{"compound": "C16H15NO4S", "space_group": "P-1", "method": "r²SCAN+rVV10", "effective mass of electrons (13° from the normal to the a–c plane) [m₀]": 2.5, "electron mass 11° off the c-axis [m₀]": 9.5, "effective mass of electrons at an angle of 4° to the normal of the (100) plane [m₀]": 15}
{"compound": "ordered HfIn0.8Al0.2", "space_group": "P4/mmm", "method": "r²SCAN", "Bader volume averaged over Hf sites [Å3]": 18.5, "Bader volume averaged over In sites [Å3]": 24.1, "Bader volume averaged over Al sites [Å3]": 19.3}
{"compound": "Rb2GdP2S7", "space_group": "C2", "method": "r²SCAN+rVV10", "Curie–Weiss temperature [K]": -0.43}
{"compound": "Gd2Ni2Sn", "space_group": "Cmmm", "method": "r²SCAN", "volume [A^3/atom]": 20.6}
{"compound": "SrNb6Sn6", "space_group": "P6/mmm", "method": "r²SCAN", "reflectivity at 450 nm [%]": 46, "reflectivity at 550 nm [%]": 46, "reflectivity at 633 nm [%]": 50, "reflectivity at 650 nm [%]": 50}
{"compound": "MoPt3Si4", "space_group": "Pnma", "method": "r²SCAN", "plasma frequency ωp [eV]": 3.10, "Fermi-surface rms average of vF [×10⁵ m/s]": 5.26, "resistivity–mean free path product (ρλ) [×10⁻¹⁶ Ω m²]": 29.7, "lowest plasma frequency ωp [eV]": 2.05, "maximum plasma frequency [eV]": 3.86, "resistivity scaling figure of merit ρλ for the best axis [×10⁻¹⁶ Ω m²]": 22.9}
{"compound": "Zn2(PO4)F", "space_group": "C2/c", "method": "r²SCAN shifted to the HSE06 gap", "photon energy at which the direct absorption coefficient reaches 1 μm⁻¹ [eV]": 6.64, "calculated E_onset − Eg [eV]": 1.16, "photon energy at which the direct absorption coefficient reaches 10 μm⁻¹ [eV]": 7.48, "direct-transition absorption coefficient α(589 nm) [per μm]": 0.00, "η_max of an ideal 0.5 μm thick solar cell (direct transitions only) [%]": 0.0}
{"compound": "Y4CNSe2", "space_group": "P2/m", "method": "r²SCAN", "Bader volume averaged over Y sites [Å3]": 14.6, "Bader volume averaged over C sites [Å3]": 20.9, "Bader volume averaged over N sites [Å3]": 18.4, "Bader volume averaged over Se sites [Å3]": 29.1}
{"compound": "ScGa6Al", "space_group": "P4/mmm", "method": "r²SCAN", "EFG Vzz (Sc) [×10²¹ V/m²]": 0.06, "electric field gradient asymmetry η at the scandium nucleus": 0.00, "Sc NQCC (absolute value) [MHz]": 0.336, "highest pure quadrupole resonance frequency of scandium [MHz]": 0.072, "EFG Vzz (Al) [×10²¹ V/m²]": -1.27, "electric field gradient asymmetry η at the aluminum nucleus": 0.00}
{"compound": "C12H16AgBF4N4O2", "space_group": "P-4", "method": "r²SCAN+rVV10", "nearest-neighbour C–H distance [Å]": 1.09, "nearest-neighbour C–N distance [Å]": 1.15, "nearest-neighbour B–F distance [Å]": 1.40, "nearest-neighbour C–O distance [Å]": 1.42, "nearest-neighbour Ag–N distance [Å]": 2.24}
{"compound": "Cu2(OH)3Cl", "space_group": "C2/m", "method": "r²SCAN+U", "Curie–Weiss temperature [K]": -69}
{"compound": "K2RaIrO4", "space_group": "I-4m2", "method": "r²SCAN shifted to the HSE06 gap", "calculated E_onset − Eg [eV]": 0.07, "photon energy at which the direct absorption coefficient reaches 10 μm⁻¹ [eV]": 2.91, "direct-transition absorption coefficient α(589 nm) [per μm]": 0.00, "η_max of an ideal 0.5 μm thick solar cell (direct transitions only) [%]": 11.3}